r2SCAN+rVV10 with HSE06 band edges gives Au (111) bonded to SrF2 (111) an n-type Schottky barrier of 4.29 eV.
r2SCAN+rVV10 with HSE06 band edges gives C2/c Pd5B2 (100)/Pm-3m SrTiO3 (110) (remark: this method failed a lab check: a barrier's change between two metals on one substrate) an n-type Schottky barrier of 0.15 eV and a p-type Schottky barrier of 3.19 eV.
r2SCAN with HSE06 band edges gives RhSn2/6H-SiC (000-1) (remark: this method failed its lab check) an n-type Schottky barrier of 1.41 eV and a p-type Schottky barrier of 1.50 eV.
r2SCAN+rVV10 with HSE06 band edges predicts that P6_3/mmc Nb4AlC3 (0001)/R-3c LaAlO3 (0001) (remark: this method failed a lab check: a barrier's change between two metals on one substrate) has an n-type Schottky barrier of 1.73 eV and a p-type Schottky barrier of 3.51 eV.
r2SCAN+rVV10 with HSE06 band edges predicts that I4/mmm La2BiO2 (101)/P4_2/nmc ZrO2 (101) (remark: this method failed a lab check: a barrier's change between two metals on one substrate) has an n-type Schottky barrier of 1.00 eV and a p-type Schottky barrier of 4.69 eV.
r2SCAN+rVV10 with HSE06 band edges predicts that CuAu (101) bonded to layered boron nitride-structured BN (0001) has an n-type Schottky barrier of 3.41 eV.
r2SCAN with hybrid band edges gives the Nb0.6Sc0.4O1.8N0.2/InAs insulator-semiconductor interface (remark: a learned potential made the glass; this method failed its lab check) an electron injection barrier of 2.136 eV and a hole injection barrier of 2.397 eV.
r2SCAN with HSE06 band edges gives NiSb2 on GaN(0001) (remark: this method failed its lab check) an n-type Schottky barrier of 0.81 eV and a p-type Schottky barrier of 2.34 eV.
r2SCAN with HSE06 band edges predicts that PdSn3/6H-SiC (000-1) (remark: this method failed its lab check) has an n-type Schottky barrier of 2.36 eV and a p-type Schottky barrier of 0.55 eV.
r2SCAN with HSE06 band edges gives ErH2/Si (111) (remark: this method failed its lab check; 4f levels left out) an n-type Schottky barrier of 0.20 eV and a p-type Schottky barrier of 0.92 eV.
r2SCAN+rVV10 with HSE06 band edges predicts that Pm-3m ErMg (110)/Ia-3 La2O3 (110) (remark: this method failed a lab check: a barrier's change between two metals on one substrate; 4f levels left out) has an n-type Schottky barrier of 0.82 eV and a p-type Schottky barrier of 4.09 eV.
r2SCAN+rVV10 with HSE06 band edges gives Pm-3m TmAu (100)/F-43m BP (110) (remark: this method failed a lab check: a barrier's change between two metals on one substrate; 4f levels left out) an n-type Schottky barrier of 1.31 eV and a p-type Schottky barrier of 0.64 eV.
r2SCAN with HSE06 band edges predicts that WSi2/H-terminated diamond (110) (remark: this method failed its lab check) has an n-type Schottky barrier of 4.91 eV and a p-type Schottky barrier of 0.39 eV.
r2SCAN with HSE06 band edges predicts that TaSi2 on Ga2AsSb(001) (remark: this method failed a lab check: a barrier's change between two contacts on one III–V crystal; this method failed a lab check: a barrier's change between two nitrides or other such compounds on Si or Ge) has an n-type Schottky barrier of 0.06 eV and a p-type Schottky barrier of 0.35 eV.
r2SCAN+rVV10 with HSE06 band edges predicts that Fm-3m Ir(110) on Cm ScAl3N4(010) [wurtzite (11-20)] (remark: this method failed a lab check: a barrier's change between two metals on one substrate) has an n-type Schottky barrier of 2.70 eV and a p-type Schottky barrier of 2.34 eV.
r2SCAN+rVV10 with HSE06 band edges predicts that 1L-ZrSe2/Pb (110) (remark: this method failed a lab check: a barrier's change between two contacts, against spectra) has an n-type Schottky barrier of 0.215 eV and a p-type Schottky barrier of 0.827 eV.